Crystal & Symmetry & Method & Result \\
\hline
tetragonal intermetallic Zr6RhPt & I4/mmm & DFT-r2SCAN & Bader volume averaged over Zr sites 18.9 Å3; Bader volume averaged over Rh sites 23.2 Å3; Bader volume averaged over Pt sites 25.4 Å3 \\
monoclinic calcium uranium molybdenum oxide CaUMo4O16 & P2/c & DFT-r2SCAN & Bader volume averaged over Ca sites 11.6 Å3; Bader volume averaged over U sites 14.2 Å3; Bader volume averaged over Mo sites 9.3 Å3; Bader volume averaged over O sites 15.3 Å3 \\